Computed values

Formula; Case; Functional; Remark; Result
gas-phase reaction Ir(MeCp)(chd) → Ir(MeCp) + chd; chd: 1,3-cyclohexadiene; PBE0-D3(BJ); -; "min. d(Ir-C) to the dissociating ligand, reactant structure 2.104 Å; longest Ir-C bond length to the leaving ligand in the reactant 2.121 Å; summed Wiberg-Mayer bond order to the departing ligand 1.98; total Bader charge of the departing ligand in the reactant complex -0.31 e; ΔE_elec for dissociation into unrelaxed fragments 706 kJ mol⁻¹"
carbon at a Σ5 coincidence-site-lattice symmetric tilt boundary in fcc Rh, (210) plane and [001] tilt axis; 1.24 solute atoms per nm²; DFT (PBEsol); the same calculation in r2SCAN missed its lab check; solute segregation energy from its most stable site in bulk Rh to the most favourable segregation site (negative for exothermic segregation) -1.09 eV